Computed values

Q: What does GGA-PBE give for ScCo3P2 (space group P6/mmm) (+2.4% shear strain between [1-100] and [0001])?
A: The magnetic moment is 0.03 μB/atom.

Q: What does PBE+D3(BJ) give for trigonal selenium (+2.4% biaxial strain in the (0001) plane, other dimensions held) (remark: doubtful)?
A: The static dielectric constant is 20.6.
When unstrained Se (hexagonal, P3121) is measured, the static permittivity is 8.5 (300 K).